Computed values

| Compound | Case | Theory | Remark | Electron affinity [eV] |
|---|---|---|---|---|
| In<sub>5</sub>GaTe<sub>2</sub>Se<sub>4</sub> | atomically thin sheet, -3% biaxial strain in its plane | LAK | doubtful | 3.64 |